Computed values

## Al2SeS, two-dimensional crystal
PBE+D3 results
E_vac − E_CBM: 3.94 eV

## GeO, sheet
PBE results
E_vac − E_CBM: 3.31 eV